La1 Si1 (#63) by DFT-LDA → theoretical band gap 0.00 eV [measured: La1 Si1 (Pnma): band gap = 0 eV (metallic, no gap)]
Pt5Cu2Ga (Pbam), (100) surface, 10.7 Å film by HSE → theoretical band gap 0.00 eV
Au2 F8 Mg1 (#12), ultrathin sheet, 1L by r2SCAN+D3(BJ) → theoretical band gap 2.47 eV
ScPdSi, (11-20) film, about 11 Å thick (on the ordered crystal's own axes) by HSEsol → theoretical band gap 0.00 eV